HSE06 hybrid DFT run on TiVGe (P4/nmm), (101) surface, 9.5 Å film finished: workfunction = 3.05 eV
r2SCAN meta-GGA run on 3R-CaGe2 (R-3m) finished: E_f = -0.56 eV per atom
SG4 run on Rb4TeSSe4 (Cm) finished: harmonic average of the effective mass of holes over crystal directions = 1.571 m_e, shear modulus (VRH average) = 8.56 GPa, isotropic Young's modulus in the Voigt–Reuss–Hill (VRH) scheme = 21.34 GPa, highest zone-center phonon frequency of the computed cell = 328.0 cm-1, Hill-averaged Poisson ratio = 0.246, longitudinal sound velocity v_l (polycrystalline) = 2.503 km/s
GGA-PBEsol run on MgBiO3 (R-3) finished: effective mass of electrons = 0.68 m_e